First-principles data

At the DFT (PBEsol) level, Ba-substituted Pbca Hf₀.₅Zr₀.₅O₂ (antipolar orthorhombic), Ba/(all cations) = 3.12%, compensating O vacancy site fraction = 1.56% (epitaxially strained to the (001) plane of the polar phase at -1% biaxial strain, in its own lowest-energy orientation, single Zr₁₆Hf₁₅BaO₆₃ SQS) (remark: not checked against measurements) shows a shortest lattice parameter of the pseudocubic cell of 4.987 Å, an intermediate pseudocubic lattice parameter of 5.116 Å and a long-axis lattice parameter of the pseudocubic cell of 5.210 Å.